DFT results

- K2Na4BiAs in Pmm2: DFT-r2SCAN calculated Eg 0.3 eV
- ordered Sn0.5Ge0.5 in P-6m2: DFT-HSE06 calculated Eg 0.0 eV